DFT results

formula, space group, theory, result
Rb2LiRuCl6, P-3m1, r²SCAN+rVV10, minimum ruthenium–chlorine bond distance d_min 2.38 Å; minimum lithium–chlorine bond distance d_min 2.49 Å; minimum rubidium–chlorine bond distance d_min 3.45 Å
Li2MgCr3(SO4)6, P1, r²SCAN+U, minimum sulfur–oxygen bond distance d_min 1.44 Å; minimum lithium–oxygen bond distance d_min 1.90 Å; minimum chromium–oxygen bond distance d_min 1.95 Å; minimum magnesium–oxygen bond distance d_min 1.99 Å
Sr3Pd4Al2, C2/m, r2SCAN meta-GGA, minimum palladium–aluminum bond distance d_min 2.52 Å; minimum strontium–palladium bond distance d_min 3.12 Å
Y2Ir3PtGe4, P-4m2, r2SCAN meta-GGA, minimum iridium–germanium bond distance d_min 2.39 Å; minimum platinum–germanium bond distance d_min 2.52 Å; minimum yttrium–iridium bond distance d_min 3.17 Å
Ba5LaSi6, Pnma, r2SCAN meta-GGA, nearest-neighbour Si–Si distance 2.40 Å; minimum lanthanum–silicon bond distance d_min 3.18 Å; minimum barium–silicon bond distance d_min 3.38 Å
Ba2PmMoO6, C2/m, r²SCAN+U, minimum molybdenum–oxygen bond distance d_min 1.91 Å; minimum promethium–oxygen bond distance d_min 2.31 Å; minimum barium–oxygen bond distance d_min 2.77 Å
MgCo2Sn4, R-3m, r2SCAN meta-GGA, minimum cobalt–tin bond distance d_min 2.62 Å; minimum magnesium–cobalt bond distance d_min 2.72 Å
NaYZn(SO4)3, R3c, r2SCAN meta-GGA, minimum sulfur–oxygen bond distance d_min 1.47 Å; minimum zinc–oxygen bond distance d_min 2.09 Å; minimum yttrium–oxygen bond distance d_min 2.17 Å; minimum sodium–oxygen bond distance d_min 2.36 Å
Y2CuAg, Fm-3m, r2SCAN meta-GGA, minimum yttrium–silver bond distance d_min 3.07 Å; minimum yttrium–copper bond distance d_min 3.07 Å
Y6BTe5, C2/m, r²SCAN+rVV10, minimum yttrium–boron bond distance d_min 2.62 Å; minimum yttrium–tellurium bond distance d_min 3.05 Å
scheelite CsRuO4, -, r2SCAN meta-GGA, minimum ruthenium–oxygen bond distance d_min 1.72 Å; minimum cesium–oxygen bond distance d_min 3.12 Å
Nb2Ir2InSb, I-42d, r2SCAN meta-GGA, minimum iridium–antimony bond distance d_min 2.65 Å; minimum niobium–iridium bond distance d_min 2.68 Å; minimum iridium–indium bond distance d_min 2.72 Å
K5Li2EuF10, Pnma, r2SCAN meta-GGA, minimum lithium–fluorine bond distance d_min 1.79 Å; minimum europium–fluorine bond distance d_min 2.28 Å; minimum potassium–fluorine bond distance d_min 2.55 Å
Fr4US5, I4, r²SCAN+rVV10, minimum uranium–sulfur bond distance d_min 2.50 Å; minimum francium–sulfur bond distance d_min 3.44 Å
TiTa2W3, P4/mmm, r2SCAN meta-GGA, minimum titanium–tungsten bond distance d_min 2.77 Å; minimum tantalum–tungsten bond distance d_min 2.78 Å
Mg6AgIn2, P-62m, r2SCAN meta-GGA, minimum magnesium–silver bond distance d_min 2.79 Å; minimum magnesium–indium bond distance d_min 2.99 Å
Sc8InGa2, Immm, r2SCAN meta-GGA, minimum scandium–gallium bond distance d_min 2.86 Å; nearest-neighbour Sc–Sc distance 3.01 Å; minimum scandium–indium bond distance d_min 3.09 Å
Y5Ir2Pb, I4/mcm, r2SCAN meta-GGA, minimum yttrium–iridium bond distance d_min 2.86 Å; minimum yttrium–lead bond distance d_min 3.34 Å
SrEuBr2F2, P4mm, r²SCAN+rVV10, minimum strontium–fluorine bond distance d_min 2.49 Å; minimum europium–fluorine bond distance d_min 2.51 Å; minimum europium–bromine bond distance d_min 3.18 Å; minimum strontium–bromine bond distance d_min 3.20 Å
Cs3NaNp2S6, C2/m, r²SCAN+rVV10, minimum neptunium–sulfur bond distance d_min 2.72 Å; minimum sodium–sulfur bond distance d_min 2.93 Å; minimum cesium–sulfur bond distance d_min 3.37 Å
Sr2Rh4PtB4, Fmmm, r2SCAN meta-GGA, minimum rhodium–boron bond distance d_min 2.12 Å; minimum platinum–boron bond distance d_min 2.22 Å; minimum strontium–boron bond distance d_min 3.06 Å
(S8)3(AsI3), R3m, r²SCAN+rVV10, nearest-neighbour S–S distance 2.05 Å; minimum arsenic–iodine bond distance d_min 2.59 Å
BiMnFeCmO6, P2_1, r²SCAN+U, minimum manganese–oxygen bond distance d_min 1.90 Å; minimum iron–oxygen bond distance d_min 2.09 Å; minimum bismuth–oxygen bond distance d_min 2.26 Å; Cm–O nearest-neighbor distance 2.33 Å
Ca2Pt3ZnGe4, P-4m2, r2SCAN meta-GGA, minimum platinum–germanium bond distance d_min 2.46 Å; minimum zinc–germanium bond distance d_min 2.56 Å; minimum calcium–germanium bond distance d_min 3.23 Å
CaCu5-type ThCo5, -, r2SCAN meta-GGA, nearest-neighbour Co–Co distance 2.46 Å; minimum thorium–cobalt bond distance d_min 2.86 Å
AgInSnSe3, Cmcm, r²SCAN+rVV10, minimum silver–selenium bond distance d_min 2.55 Å; minimum indium–selenium bond distance d_min 2.72 Å; minimum tin–selenium bond distance d_min 2.75 Å
Zr2PdPt5, Pbam, r2SCAN meta-GGA, minimum zirconium–platinum bond distance d_min 2.83 Å; minimum palladium–platinum bond distance d_min 2.84 Å; nearest-neighbour Pt–Pt distance 2.84 Å
MnCuAuZn, F-43m, r2SCAN meta-GGA, minimum copper–zinc bond distance d_min 2.66 Å; minimum manganese–gold bond distance d_min 2.66 Å; minimum manganese–copper bond distance d_min 2.66 Å
Cs2Pb2UTe6, C2/m, r²SCAN+rVV10, minimum uranium–tellurium bond distance d_min 2.93 Å; minimum lead–tellurium bond distance d_min 3.22 Å; minimum cesium–tellurium bond distance d_min 3.78 Å
KAg3Mn(CN)6, P312, r2SCAN meta-GGA, minimum carbon–nitrogen bond distance d_min 1.16 Å; minimum silver–carbon bond distance d_min 2.04 Å; minimum manganese–nitrogen bond distance d_min 2.21 Å; minimum potassium–nitrogen bond distance d_min 2.87 Å
SrMg2Au4Al, R-3m, r2SCAN meta-GGA, minimum gold–aluminum bond distance d_min 2.66 Å; minimum magnesium–gold bond distance d_min 2.70 Å; minimum strontium–gold bond distance d_min 3.30 Å
Ag2Pb2US6, C2/m, r²SCAN+rVV10, minimum silver–sulfur bond distance d_min 2.48 Å; minimum uranium–sulfur bond distance d_min 2.55 Å; minimum lead–sulfur bond distance d_min 2.85 Å